- Bi1 K1 O5 Sr2 (Immm, no. 71): r2SCAN+D4 calculated band-gap energy 1.87 eV
- As1 Au1 N2 V4 (P-6m2, no. 187), (11-20) slab, 7.5 Å film: DFT (PBEsol) calculated band-gap energy 0.00 eV
- CoIn2 (I4/mcm), (101) surface, 4.2 Å film: DFT (PBEsol) calculated band-gap energy 0.15 eV
- ordered LaBiO2I0.5Br1.5 (I4mm, no. 107): HSE06+D3 calculated band-gap energy 3.05 eV